Simulation summary

* Ta2Mo2O11 (space group R-3m): DD-RSH-CAM with spin-orbit coupling computed Eg^dir − Eg (DD-RSH-CAM) 0.00 eV